K4I3Cl [Pm-3m]; PBE; a 7.010 angstrom
W3Ti3C5 [Cm], neutral carbon monovacancy (site 2 of 3), supercell of 33 atoms; PBEsol; average outward movement of the atoms coordinating the defect site 0.035 angstrom; maximum host-atom displacement Δr_max 0.071 angstrom
cesium tin(IV) iodide (Cs2SnI6) [Fm-3m], (111) slab, 7.0-Å-thick slab; PBE; electron affinity (EA) 5.1 eV
Sc4AlN5 [C2/m], (100) surface, 9.0 Å film; PET-OMAD-S (machine-learned potential); surface energy 3.4 J/m²